| formula | symmetry | case | method | remark | energy relative to the P-6m2 order [meV/atom] |
|---|---|---|---|---|---|
| MoSeTe | #156 | P3m1 chemical order, 7% hetero-pairs | PBE0 | doubtful: it includes the strain energy of another functional's geometry | -2.392 |
| WSSe | #164 | P-3m1 chemical order, 0% hetero-pairs | vdW-DF-C09 | doubtful: it includes the strain energy of another functional's geometry | 0.373 |
| GeTiO4 | #164 | P-3m1 chemical order, 62% hetero-pairs | hybrid DFT (HSE06) | doubtful: it includes the strain energy of another functional's geometry | 15.51 |
| LaIBr | #164 | P-3m1 chemical order, 25% hetero-pairs | optB88-vdW | doubtful: it includes the strain energy of another functional's geometry | -1.267 |
| Nb4CN3 | #164 | - | PET-OMat-S (machine-learned potential) | - | -69.86 |
| TaNbC2 | Ama2 | - | DFT (r2SCAN) | doubtful: it includes the strain energy of another functional's geometry | 0.160 |